Calculated properties

Task: estimate the PBEsol result for NaInS2 (space group R-3m, #166).
Answer: shear modulus (VRH average) 30.94 GPa, Hill-averaged Young's modulus 77.30 GPa, C11 108.5 GPa, C12 36.71 GPa, C13 26.59 GPa and C33 75.68 GPa

Task: estimate the PET-OMAD-S (machine-learned potential) result for CaZn5 (space group P6/mmm, #191).
Answer: shear modulus (VRH average) 40.22 GPa, Hill-averaged Young's modulus 101.3 GPa, C11 111.3 GPa, C12 44.03 GPa, C13 44.18 GPa and C33 148.8 GPa

Task: estimate the PET-OMAD-S (machine-learned potential) result for zinc-blende SiGe.
Answer: shear modulus (VRH average) 46.31 GPa, Hill-averaged Young's modulus 115.7 GPa, C11 121.0 GPa, C12 54.57 GPa, C44 57.87 GPa and ω_max(Γ) of the simulation cell 402.9 1/cm

Task: estimate the PBEsol result for InN (+1.2% [11-20] uniaxial strain).
Answer: shear modulus (VRH average) 54.27 GPa, Hill-averaged Young's modulus 143.4 GPa, E_strained − E_unstrained 0.939 meV atom⁻¹, tension-positive uniaxial stress 1.790 GPa, Poisson's ratio (Hill) 0.321 and isotropic aggregate VP 5.452 km s⁻¹